At the rVV10 level, a neutral Ge vacancy (next to 3 Te and 1 Ti) in HfTiGe2Te8 in Cm (36-atom cell) shows an average nearest-neighbor outward relaxation at the defect site of -0.072 Å and a largest displacement of a host atom of 0.240 Å.
At the PBEsol level, neutral In on the Sb site in ordered InP₀.₅Sb₀.₅ in P4̄m2 (simulation box of 32 atoms) shows an average nearest-neighbor outward relaxation at the defect site of -0.016 Å and a largest displacement of a host atom of 0.197 Å.
According to r2SCAN, the neutral Na vacancy in Na₃AgIn₂ in Fd3̄m (simulation box of 24 atoms) has an average nearest-neighbor outward relaxation at the defect site of -0.036 Å and a largest displacement of a host atom of 0.133 Å.
According to r2SCAN, a neutral B vacancy in Ni20B6Sn3 in Fm-3m (29-atom cell) has an average nearest-neighbor outward relaxation at the defect site of 0.007 Å and a largest displacement of a host atom of 0.032 Å.
According to PBE, the neutral Mg vacancy in MgPbC₂N₄ in C2/m (simulation box of 32 atoms) has an average nearest-neighbor outward relaxation at the defect site of 0.309 Å and a largest displacement of a host atom of 0.337 Å.
At the r2SCAN level, the neutral Mg vacancy in ordered Mg₀.₅Hg₀.₂₅Zn₀.₂₅O in Amm2 (simulation box of 32 atoms) shows an average nearest-neighbor outward relaxation at the defect site of 0.242 Å and a largest displacement of a host atom of 0.507 Å.
According to r2SCAN, a neutral Na vacancy in NaYS2 in R-3m (28-atom cell) has an average nearest-neighbor outward relaxation at the defect site of 0.048 Å and a largest displacement of a host atom of 0.049 Å.
According to PBEsol, neutral W on the Ru site (site 2 of 2) in ordered W₀.₅Mo₀.₅Ru₃ in P6̄m2 (simulation box of 24 atoms) has an average nearest-neighbor outward relaxation at the defect site of 0.019 Å and a largest displacement of a host atom of 0.098 Å.
According to LDA, the neutral Ba vacancy in B1 barium telluride (simulation box of 32 atoms) has an average nearest-neighbor outward relaxation at the defect site of 0.080 Å and a largest displacement of a host atom of 0.080 Å.
According to PBEsol, the neutral O vacancy in hercynite (iron aluminate) (simulation box of 28 atoms) has an average nearest-neighbor outward relaxation at the defect site of -0.107 Å and a largest displacement of a host atom of 0.377 Å.
At the PBEsol level, the neutral Te vacancy in Mg₃Cu₂As₂Te in P4/mmm (simulation box of 32 atoms) shows an average nearest-neighbor outward relaxation at the defect site of -0.235 Å and a largest displacement of a host atom of 0.411 Å.
According to PBE, the neutral Ga vacancy in ordered Mg₀.₅Zn₀.₅Ga₂O₄ in F4̄3m (simulation box of 28 atoms) has an average nearest-neighbor outward relaxation at the defect site of 0.201 Å and a largest displacement of a host atom of 0.231 Å.
According to PBEsol, a neutral Mg-on-Sc antisite in NaMg4Sc in F-43m (24-atom cell) has an average nearest-neighbor outward relaxation at the defect site of 0.020 Å and a largest displacement of a host atom of 0.040 Å.
According to PBE, neutral Al on the Ni site (14-fold site) in IrCo₂Ni₃Al₆ in I4/mmm (simulation box of 24 atoms) has an average nearest-neighbor outward relaxation at the defect site of 0.046 Å and a largest displacement of a host atom of 0.099 Å.
According to PBE, the neutral P vacancy (site 2 of 5) in Ga₃Al₃P₅As in P1 (simulation box of 24 atoms) has an average nearest-neighbor outward relaxation at the defect site of -0.129 Å and a largest displacement of a host atom of 0.435 Å.
According to PBE, the neutral I vacancy in Li₄NI in R3̄m (simulation box of 24 atoms) has an average nearest-neighbor outward relaxation at the defect site of -0.067 Å and a largest displacement of a host atom of 0.086 Å.